## Ba6RhAu2Zn (R3)
r2SCAN meta-GGA results
ΔHf: -0.4 eV atom⁻¹

## Li3Tl2I5 (C2/m)
r2SCAN+rVV10 results
ΔHf: -1.1 eV atom⁻¹

## CaPdGe (P-62m)
r2SCAN meta-GGA results
reflectivity for light of wavelength 450 nm: 44 %
reflectivity for light of wavelength 550 nm: 56 %
reflectivity for light of wavelength 633 nm: 56 %
reflectivity for light of wavelength 650 nm: 55 %

## Gd2YMg3Pd2Au (Amm2)
r2SCAN meta-GGA results
product of resistivity and electron mean free path along the least favourable axis: 31.0 ×10⁻¹⁶ Ω m²